Simulation summary

rutile TiO2, Zn_Ti by DFT-HSE06 (remark: this charge state isn't settled) → nearest-neighbour Zn–O distance, charge state +2 1.90 Å, Zn off-site displacement, q = +2 0.29 Å, nearest-neighbour Zn–O distance, charge state -2 2.07 Å, Zn off-site displacement, q = -2 0.01 Å
Cu atom inserted into amorphous In2O3, charge: +2, configurational average over supercells by DFT-r2SCAN (remark: a learned potential made the glass) → Bader charge of Cu at the transition state of migration 1.09 e, N↑ − N↓ at the saddle point of migration 1 Bohr magnetons, minimum Cu–neighbour separation at the saddle point of the migration path 1.86 Å, saddle-point strain energy of the amorphous network during migration 4.08 eV